First-principles data

Calculations on the coherent twin boundary on (10-11) in Os (P63/mmc) with PBEsol on r²SCAN geometries (remark: not checked against measurements) yield a fault energy of 802 mJ/m².
With r²SCAN with an RPA correction, we obtain for the coherent twin boundary on (111) in AlN (F-43m) (a rotation twin) (remark: not checked against measurements) a fault energy of -85.6 mJ/m².
Calculations on the twin lamella three spacings thick on (111) in Pd (Fm3̄m) (for the two interfaces together) with r²SCAN (remark: not checked against measurements) yield a fault energy of 156 mJ/m² and a fault energy before relaxation of 159 mJ/m².
With HSE06 on r²SCAN geometries, we obtain for the prismatic stacking fault on (11-20) in GaAs (P6₃mc) (fault vector 1/2[11̄01]) (remark: not checked against measurements) a fault energy of 440 mJ/m².
With HSE06 on r²SCAN geometries, we obtain for the I2 stacking fault on (0001) in ZnO (P6₃mc) (short-period supercell) (remark: the same calculation in r2SCAN missed its lab check on alloys) a fault energy of 81.2 mJ/m².
With PBEsol on r²SCAN geometries, we obtain for the I1 stacking fault on (0001) in Ru (P6₃/mmc) (ε∥ = +2% (biaxial, in-plane, tension positive)) (remark: not checked against measurements) a fault energy of 378 mJ/m².
With LDA on r²SCAN geometries, we obtain for the I2 stacking fault on (0001) in InP (P6₃mc) a fault energy of -25.6 mJ/m².
Calculations on the coherent twin boundary on (111) in ZnTe (F4̄3m) (rotation twin, electron density of 10×10²⁰ /cm³ in the conduction band) with HSE06 on r²SCAN geometries (remark: not checked against measurements; the cell has little or no gap) yield a fault energy of 9.0 mJ/m².
With HSE06 on r²SCAN geometries, we obtain for the antiphase boundary on (110) in BAs (F4̄3m) (after in-plane rigid-body translation from the ideal structure, free electron concentration 2×10²⁰ cm⁻³) (remark: not checked against measurements; the cell has little or no gap) a fault energy of 306 mJ/m².
Calculations on the intrinsic stacking fault on (111) in BN (F4̄3m) (ε∥ = +2% (biaxial, in-plane, tension positive)) with LDA on r²SCAN geometries (remark: not checked against measurements) yield a fault energy of 246 mJ/m².
Calculations on the coherent twin boundary on (112) in V (Im3̄m) (after in-plane rigid-body translation from the ideal structure, 3% compressive strain normal to the plane, including work against the constant stress) with RPBE on r²SCAN geometries (remark: not checked against measurements) yield a fault energy of 229 mJ/m².
With HSE06 on r²SCAN geometries, we obtain for the inversion domain boundary of Holt's type on (10-10) in ZnS (P63mc) (after sliding sideways from the ideal structure) (remark: not checked against measurements) a fault energy of 2316 mJ/m².